[r2SCAN] Ba2TiSnO6 (space group P4/mmm), +2% biaxial strain in the (110) plane: calculated VBM–CBM gap = 2.69 eV
[HSE03] Th2N2S (space group I4/mmm): calculated Eg (direct) = 2.619 eV